According to r2SCAN+rVV10, orthorhombic Pt2ZrSr [Pmmn] (spin polarization neglected) has a ρ_calc of 10.55 g/cm³, a cohesive energy of 5.95 eV atom⁻¹ and a Fermi-level density of states of 0.606 per eV per atom.
According to r2SCAN meta-GGA, rhombohedral Cu2Th3BaGe4 [R-3m] has a ρ_calc of 8.19 g/cm³, a cohesive energy of 5.05 eV atom⁻¹ and a Fermi-level density of states of 0.27 per eV per atom.
At the r2SCAN meta-GGA level, cubic SnNi4Tb [F-43m] shows a ρ_calc of 9.94 g/cm³, a formation energy with respect to competing phases of 37 meV/atom and a Fermi-level density of states of 0.80 per eV per atom.
According to r2SCAN meta-GGA, Fe5GaSi4 [R-3m] has a ρ_calc of 7.37 g/cm³, a formation energy with respect to competing phases of 47 meV/atom, a cohesive energy of 4.68 eV atom⁻¹ and a Fermi-level density of states of 0.16 per eV per atom.
According to r2SCAN+rVV10, RbCdCl3 [Pnma] has a ρ_calc of 3.80 g/cm³, a formation energy with respect to competing phases of -26 meV/atom and a cohesive energy of 3.05 eV atom⁻¹.
At the vdW-DF-cx level, PbIF [P4/nmm] shows a ρ_calc of 7.53 g/cm³ and a formation energy with respect to competing phases of -19 meV/atom.
According to r2SCAN+rVV10, beta-GaSe [P63/mmc] has a ρ_calc of 5.02 g/cm³, a formation energy with respect to competing phases of -90 meV/atom and a cohesive energy of 3.54 eV atom⁻¹. As measured, it has a density of 5.03 g/cm³ (hexagonal).
According to r2SCAN meta-GGA, tetragonal HfPSe [P4/nmm] has a ρ_calc of 7.96 g/cm³, a cohesive energy of 5.29 eV atom⁻¹ and a Fermi-level density of states of 0.238 per eV per atom.
According to r2SCAN meta-GGA, tetragonal Cu3Mn4As4 [I-42m] has a ρ_calc of 6.78 g/cm³, a cohesive energy of 3.58 eV atom⁻¹ and a Fermi-level density of states of 0.166 per eV per atom.
At the r2SCAN meta-GGA level, trigonal HfLi2N2 [P-3m1] shows a ρ_calc of 7.41 g/cm³, a formation energy with respect to competing phases of -111 meV/atom and a cohesive energy of 5.18 eV atom⁻¹.
At the r2SCAN meta-GGA level, tetragonal Co2EuGeSi [I4mm] shows a ρ_calc of 7.76 g/cm³, a formation energy with respect to competing phases of 13 meV/atom, a cohesive energy of 4.54 eV atom⁻¹ and a Fermi-level density of states of 0.59 per eV per atom.
At the r2SCAN+rVV10 level, orthorhombic Rh3La2 [Cmce] shows a ρ_calc of 9.30 g/cm³, a cohesive energy of 5.85 eV atom⁻¹ and a Fermi-level density of states of 0.883 per eV per atom.
At the r2SCAN meta-GGA level, rhombohedral InCuNi3Tb [R3m] shows a ρ_calc of 9.80 g/cm³, a formation energy with respect to competing phases of 14 meV/atom and a Fermi-level density of states of 0.73 per eV per atom.
At the r2SCAN meta-GGA level, trigonal IrSr2B [P-3m1] shows a ρ_calc of 6.71 g/cm³, a formation energy with respect to competing phases of 104 meV/atom, a cohesive energy of 4.58 eV atom⁻¹ and a Fermi-level density of states of 0.45 per eV per atom.
According to r2SCAN+rVV10, cristobalite-type BAsO4 has a ρ_calc of 3.71 g/cm³, a formation energy with respect to competing phases of -52 meV/atom and a cohesive energy of 5.32 eV atom⁻¹. Measurements on it find a density of 3.64 g/cm³ (tetragonal, 298 K).
According to r2SCAN meta-GGA, Y2Al5C5 [R3m] has a ρ_calc of 4.07 g/cm³, a formation energy with respect to competing phases of 29 meV/atom, a cohesive energy of 5.77 eV atom⁻¹ and a Fermi-level density of states of 0.14 per eV per atom.
According to r2SCAN+rVV10, ScZr2Po4Te2 [C2/m] has a ρ_calc of 7.54 g/cm³, a formation energy with respect to competing phases of 31 meV/atom, a cohesive energy of 4.34 eV atom⁻¹ and a Fermi-level density of states of 0.26 per eV per atom.
At the GGA-PBE level, hexagonal YLa [P-6m2] shows a ρ_calc of 5.39 g/cm³, a formation energy with respect to competing phases of 46 meV/atom, a cohesive energy of 4.17 eV atom⁻¹ and a Fermi-level density of states of 1.97 per eV per atom.
According to r2SCAN+rVV10, trigonal Li2B3N3Te [P321] has a ρ_calc of 2.82 g/cm³, a formation energy with respect to competing phases of 81 meV/atom and a cohesive energy of 5.59 eV atom⁻¹.
At the r2SCAN meta-GGA level, tetragonal Ir4AcB4 [P42/n] shows a ρ_calc of 14.28 g/cm³, a cohesive energy of 6.89 eV atom⁻¹ and a Fermi-level density of states of 0.268 per eV per atom.
According to GGA-PBE, Ni3P [Pm-3m] has a ρ_calc of 8.03 g/cm³, a formation energy with respect to competing phases of 198 meV/atom, a cohesive energy of 4.69 eV atom⁻¹ and a Fermi-level density of states of 1.09 per eV per atom. Measurements on Ni3P (Fe3P type, I-4) find a density of 7.7 g/cm³ (298 K).
According to r2SCAN+rVV10, tetragonal SnPtAc [I41md] has a ρ_calc of 10.87 g/cm³, a formation energy with respect to competing phases of 21 meV/atom, a cohesive energy of 5.55 eV atom⁻¹ and a Fermi-level density of states of 0.56 per eV per atom.
According to GGA-PBE, cubic GaPtLi2 [F-43m] has a ρ_calc of 8.28 g/cm³, a formation energy with respect to competing phases of -124 meV/atom, a cohesive energy of 3.50 eV atom⁻¹ and a Fermi-level density of states of 0.35 per eV per atom.
According to r2SCAN+rVV10, orthorhombic ZrAg2Cs2Te4 [C222] has a ρ_calc of 5.52 g/cm³ and a cohesive energy of 3.59 eV atom⁻¹.
According to r2SCAN+rVV10, Zn(OH)2 [P212121] has a ρ_calc of 3.24 g/cm³, a formation energy with respect to competing phases of 9 meV/atom and a cohesive energy of 3.71 eV atom⁻¹. In experiments on it, the density is 3.03 g/cm³.
According to r2SCAN meta-GGA, tetragonal Re2SrP2 [I4/mmm] has a ρ_calc of 9.08 g/cm³, a cohesive energy of 5.30 eV atom⁻¹ and a Fermi-level density of states of 0.666 per eV per atom.
According to r2SCAN+rVV10, hexagonal ScBa3Te2S3 [P63/mcm] has a ρ_calc of 4.97 g/cm³, a cohesive energy of 4.94 eV atom⁻¹ and a Fermi-level density of states of 0.184 per eV per atom.
According to r2SCAN meta-GGA, orthorhombic TlHCO2 [Pnna] has a ρ_calc of 5.32 g/cm³, a formation energy with respect to competing phases of 106 meV/atom and a cohesive energy of 4.49 eV atom⁻¹.
According to vdW-DF-cx, tetragonal ZrIn2Br6 [P4/mnc] has a ρ_calc of 4.77 g/cm³ and a formation energy with respect to competing phases of 7 meV/atom.
According to r2SCAN meta-GGA, ReO3-type UO3 has a ρ_calc of 6.69 g/cm³, a formation energy with respect to competing phases of 15 meV/atom and a cohesive energy of 6.72 eV atom⁻¹. When it is measured, the density is 6.7 g/cm³ (δ, cubic).
According to GGA-PBEsol, tetragonal Pd2Pu [I4/mmm] has a ρ_calc of 13.36 g/cm³ and a Fermi-level density of states of 4.25 per eV per atom.
At the r2SCAN+rVV10 level, I-WCu2S4 shows a ρ_calc of 4.96 g/cm³ and a cohesive energy of 4.64 eV atom⁻¹.